Calculated properties

| Compound | Space group | Method | Remark | Result |
|---|---|---|---|---|
| AgIrS2 | P63/mmc | r2SCAN | - | electrons per atom (filled shells, Ag 4d) 9.8; band centre from the valence band top (filled shells, Ag 4d) -3.93 eV; electrons per atom (filled shells, Ir 5d) 7.6; band centre from the valence band top (filled shells, Ir 5d) -2.65 eV; electrons per atom (filled shells, S 3p) 4.5; band centre from the valence band top (filled shells, S 3p) -4.20 eV |
| ZnAlPSe | R3m | GW (G0W0@r2SCAN) | - | calculated least direct gap 3.44 eV; quasiparticle weight at valence top 0.78; quasiparticle weight at conduction bottom 0.81; calculated band gap with spin-orbit coupling 3.24 eV; calculated least direct gap with spin-orbit coupling 3.36 eV |
| KCaBeBr5 | C2/c | r2SCAN+rVV10 | - | formation energy -1.77 eV per atom |
| LaYNi2Si2 | P-3m1 | r2SCAN | - | field gradient Vzz (La) -13.3 ×10²¹ V/m²; field gradient's asymmetry (La) 0.00; quadrupole coupling size (La) 66.4 MHz; highest NQR line (La) 14.2 MHz; field gradient Vzz (Y) -3.35 ×10²¹ V/m²; field gradient's asymmetry (Y) 0.00 |
| LiHoP4O12 | C2/c | r2SCAN | 4f levels left out | gap slope with pressure 57.2 meV/GPa; calculated gap slope with log volume -3.45 eV; calculated least direct gap slope with log volume -3.51 eV; hydrostatic bulk modulus 60.2 GPa |
| WCoRh2 | Amm2 | r2SCAN | - | electrons per atom (filled shells, W 5d) 4.8; band centre from the Fermi level (filled shells, W 5d) -3.44 eV; electrons per atom (filled shells, Co 3d) 7.7; band centre from the Fermi level (filled shells, Co 3d) -2.48 eV; electrons per atom (filled shells, Rh 4d) 8.2; band centre from the Fermi level (filled shells, Rh 4d) -3.48 eV |
| Fe3NiRh2 | Cmmm | r2SCAN | - | plasma frequency 5.03 eV; rms Fermi velocity 3.85 ×10⁵ m/s; resistivity times mean free path 10.6 ×10⁻¹⁶ Ω m²; lowest plasma frequency 4.76 eV; highest plasma frequency 5.33 eV; resistivity times mean free path along best axis 9.50 ×10⁻¹⁶ Ω m² |
| BaAl2Te4 | I4/m | r2SCAN+rVV10 | - | electron mass (in the ab plane) 0.86 m_e; electron mass (along c) 0.38 m_e |
| Ca2Os2O7 | C2 | r2SCAN | - | cohesive energy with spin-orbit coupling 5.63 eV/atom |
| YCuGa | Pnma | r2SCAN | - | resistivity times mean free path along worst axis 22.5 ×10⁻¹⁶ Ω m² |
| Al12Si | Im-3 | r2SCAN | - | reflectance (450 nm) 92 %; reflectance (550 nm) 91 %; reflectance (633 nm) 92 %; reflectance (650 nm) 92 % |
| Ca2RhPt3Ga4 | P-4m2 | r2SCAN | - | absorption of a small sphere in water (400 to 700 nm) 23 μm²/μm³; absorption of a small sphere in water (700 to 1350 nm) 4.9 μm²/μm³ |
| BaSrH3Br | P3m1 | r2SCAN | - | electron mass (in the ab plane) 0.64 m_e; electron mass (along c) 0.48 m_e |
| RbPuVF6 | Imma | r2SCAN+U | - | mean Bader charge (Rb) 0.92 e; mean Bader charge (Pu) 2.33 e; mean Bader charge (V) 1.61 e; mean Bader charge (F) -0.81 e |
| Ce(OH)2Cl | P21/m | r2SCAN+U | - | gap slope with pressure -11.7 meV/GPa; calculated gap slope with log volume 0.61 eV; calculated least direct gap slope with log volume 0.60 eV; log moment slope with log volume 0.02; hydrostatic bulk modulus 52.7 GPa |
| Nb4Ir5Zn | P4/mmm | r2SCAN | - | resistivity times mean free path along worst axis 13.7 ×10⁻¹⁶ Ω m² |